r²SCAN+rVV10 for the defects, against the other code's G0W0 band edges gives Be₂TeSe (I-42d) a p-type doping limit above the G0W0 VBM of 0.04 eV and an n-type doping limit below the G0W0 CBM of 0.44 eV.